According to ωB97M-V/SMD//B3LYP-D4, the aqueous cleavage of the Si-Cl bond of Si(OH)3-Cl by F⁻ (3 further explicit waters, etchant at 1 mol/L, associative path) (remark: this method missed its lab check) has a maximum Gibbs energy rise from the reactants or any minimum to a later transition state at 25 °C of 24.1 kJ/mol, a base-10 logarithm of the per-bond Eyring rate in s⁻¹ at 25 °C and an etchant concentration of 1 mol L⁻¹ of 8.6 and a log_10 of the per-bond second-order Eyring rate constant (M⁻¹ s⁻¹) at 25 °C in the dilute limit of 8.6.
At the LC-ωPBE-D3(BJ)/SMD//B3LYP-D4 level, Si nitride Si-N bond cleavage by F⁻ (SiF3-NHSiH3 cluster, water as solvent) (explicit solvation by 3 further H2O, 1 mol dm⁻³ etchant, by an associative mechanism) (remark: this method missed its lab check; ωB97M-V's Si-N barriers are far below those from measured etch rates) shows a maximum Gibbs energy rise from the reactants or any minimum to a later transition state at 25 °C of 44.9 kJ/mol and a base-10 logarithm of the per-bond Eyring rate in s⁻¹ at 25 °C and an etchant concentration of 1 mol L⁻¹ of 4.9.